Simulation summary

hexagonal ScZr$_{3}$ [No. 194] was studied in r²SCAN, where its calculated density equals 5.61 g/cm^3, its energy relative to competing phases equals 7 meV per atom, its cohesive energy E$_{c}$ equals 5.27 eV/atom and its density of states at the Fermi level equals 0.70 per eV per atom.
Within r²SCAN, Hf36Al18N18S [Amm2] (no spin) is found to have a calculated density of 10.60 g/cm^3, a cohesive energy E$_{c}$ of 6.39 eV/atom and a density of states at the Fermi level of 0.286 per eV per atom.
Within optB88-vdW, trigonal MnSn$_{2}$I$_{6}$ [No. 162] is found to have a calculated density of 4.96 g/cm^3 and an energy relative to competing phases of 11 meV per atom.
Within r²SCAN, tetragonal HoAu$_{4}$ [No. 87] is found to have a calculated density of 16.73 g/cm^3, an energy relative to competing phases of -15 meV per atom and a density of states at the Fermi level of 0.29 per eV per atom.
orthorhombic Ni$_{2}$Pt$_{5}$Si [No. 55] was studied in r²SCAN, where its calculated density equals 16.77 g/cm^3, its energy relative to competing phases equals 59 meV per atom, its cohesive energy E$_{c}$ equals 5.61 eV/atom and its density of states at the Fermi level equals 0.45 per eV per atom.
Within r²SCAN+D4, monoclinic GeXe$_{15}$N$_{16}$H$_{16}$O$_{48}$F$_{32}$ [No. 8] is found to have a calculated density of 3.27 g/cm^3 and an energy relative to competing phases of 166 meV per atom.
Within r²SCAN, CrB-type ZrPd is found to have a calculated density of 8.62 g/cm^3, an energy relative to competing phases of -20 meV per atom, a cohesive energy E$_{c}$ of 5.57 eV/atom and a density of states at the Fermi level of 0.51 per eV per atom.
monoclinic Ba$_{6}$Pt$_{3}$Au [No. 11] was studied in r²SCAN, where its calculated density equals 7.09 g/cm^3, its energy relative to competing phases equals 16 meV per atom, its cohesive energy E$_{c}$ equals 4.01 eV/atom and its density of states at the Fermi level equals 0.61 per eV per atom.
rhombohedral HgP [No. 166] was studied in r²SCAN, where its calculated density equals 7.93 g/cm^3.
orthorhombic Sr$_{8}$Cu$_{7}$BeF$_{32}$ [No. 71] was studied in r²SCAN+U, where its calculated density equals 4.37 g/cm^3 and its energy relative to competing phases equals 36 meV per atom.
Within r²SCAN, monoclinic Na$_{3}$CdRh$_{8}$O$_{16}$ [No. 6] is found to have a calculated density of 7.07 g/cm^3, an energy relative to competing phases of 13 meV per atom, a cohesive energy E$_{c}$ of 4.49 eV/atom and a density of states at the Fermi level of 0.32 per eV per atom.
monoclinic TbIBr$_{2}$ [No. 12] was studied in rev-vdW-DF2, where its calculated density equals 4.92 g/cm^3 and its energy relative to competing phases equals 3 meV per atom.
cubic Pt$_{32}$N [No. 221] (without spin polarization) was studied in r²SCAN, where its calculated density equals 20.81 g/cm^3, its cohesive energy E$_{c}$ equals 5.54 eV/atom and its density of states at the Fermi level equals 1.627 per eV per atom.
trigonal Mn$_{2}$Ga$_{2}$S$_{5}$ [No. 164] was studied in r²SCAN+rVV10, where its calculated density equals 3.83 g/cm^3, its energy relative to competing phases equals 14 meV per atom and its cohesive energy E$_{c}$ equals 4.08 eV/atom. In the lab, Mn2Ga2S5 (P-3m1) shows a density of 3.73 g/cm³ (trigonal).
rhombohedral Ca$_{3}$Ni$_{7}$B$_{2}$ [No. 166] was studied in r²SCAN, where its calculated density equals 5.79 g/cm^3, its energy relative to competing phases equals -30 meV per atom, its cohesive energy E$_{c}$ equals 4.58 eV/atom and its density of states at the Fermi level equals 0.21 per eV per atom.
Sc3BO6 [Pnma] was studied in r²SCAN, where its calculated density equals 3.70 g/cm^3, its energy relative to competing phases equals 32 meV per atom and its cohesive energy E$_{c}$ equals 7.06 eV/atom.
Within r²SCAN, orthorhombic La$_{2}$Cu$_{5}$Ga$_{3}$ [No. 72] is found to have a calculated density of 7.42 g/cm^3, an energy relative to competing phases of 50 meV per atom, a cohesive energy E$_{c}$ of 3.95 eV/atom and a density of states at the Fermi level of 0.72 per eV per atom.
tetragonal Ca$_{26}$Hg(O$_{2}$)$_{27}$ [No. 139] was studied in r²SCAN, where its calculated density equals 3.59 g/cm^3, its energy relative to competing phases equals 112 meV per atom and its cohesive energy E$_{c}$ equals 4.55 eV/atom.
monoclinic CaMg$_{7}$Hg$_{8}$O$_{16}$ [No. 12] was studied in PBEsol, where its calculated density equals 7.84 g/cm^3 and its energy relative to competing phases equals 9 meV per atom.
Within r²SCAN, rhombohedral SrZrN$_{2}$ [No. 166] is found to have a calculated density of 5.89 g/cm^3, an energy relative to competing phases of -85 meV per atom and a cohesive energy E$_{c}$ of 5.83 eV/atom.
Within r²SCAN, orthorhombic PdCu$_{7}$ [No. 65] is found to have a calculated density of 9.60 g/cm^3, an energy relative to competing phases of 4 meV per atom, a cohesive energy E$_{c}$ of 3.97 eV/atom and a density of states at the Fermi level of 0.28 per eV per atom.
Within r²SCAN+U, monoclinic Ba$_{6}$La$_{2}$Fe$_{4}$O$_{15}$ [No. 9] is found to have a calculated density of 5.94 g/cm^3 and an energy relative to competing phases of -13 meV per atom.
Within r²SCAN, orthorhombic Y$_{3}$Al$_{4}$ [No. 71] is found to have a calculated density of 3.85 g/cm^3, an energy relative to competing phases of 26 meV per atom, a cohesive energy E$_{c}$ of 4.32 eV/atom and a density of states at the Fermi level of 0.48 per eV per atom.
Within r²SCAN+rVV10, PbPtTe [P213] is found to have a calculated density of 12.05 g/cm^3, an energy relative to competing phases of -26 meV per atom, a cohesive energy E$_{c}$ of 4.33 eV/atom and a density of states at the Fermi level of 0.18 per eV per atom.
Within r²SCAN, tetragonal ZrPd$_{8}$ [No. 139] is found to have a calculated density of 11.27 g/cm^3, an energy relative to competing phases of -20 meV per atom, a cohesive energy E$_{c}$ of 4.71 eV/atom and a density of states at the Fermi level of 0.83 per eV per atom.
Within r²SCAN+rVV10, monoclinic Sb$_{3}$AsTe$_{6}$ [No. 11] is found to have a calculated density of 5.96 g/cm^3, an energy relative to competing phases of 42 meV per atom and a cohesive energy E$_{c}$ of 2.70 eV/atom.
trigonal GaGeS [No. 164] was studied in r²SCAN+rVV10, where its calculated density equals 4.37 g/cm^3, its energy relative to competing phases equals 50 meV per atom and its cohesive energy E$_{c}$ equals 3.86 eV/atom.
zircon-type YPO$_{4}$ was studied in r²SCAN+rVV10, where its calculated density equals 4.29 g/cm^3, its energy relative to competing phases equals -211 meV per atom and its cohesive energy E$_{c}$ equals 6.57 eV/atom. Measurements on it find a density of 4.307 g/cm³ (xenotime (zircon type), 299 K, X-ray diffraction).
Within r²SCAN, hexagonal delafossite YCuO$_{2}$ is found to have a calculated density of 5.00 g/cm^3, an energy relative to competing phases of 20 meV per atom and a cohesive energy E$_{c}$ of 6.02 eV/atom.
Zn2FeCr3O8 [R-3m] was studied in r²SCAN, where its calculated density equals 5.39 g/cm^3, its energy relative to competing phases equals 7 meV per atom and its cohesive energy E$_{c}$ equals 5.03 eV/atom.
orthorhombic BiScSe [No. 62] was studied in r²SCAN, where its calculated density equals 5.91 g/cm^3, its energy relative to competing phases equals 160 meV per atom and its cohesive energy E$_{c}$ equals 4.07 eV/atom.
Within r²SCAN+rVV10, BaCu2Se3 [Cmcm] is found to have a calculated density of 5.89 g/cm^3, an energy relative to competing phases of 88 meV per atom and a cohesive energy E$_{c}$ of 3.95 eV/atom.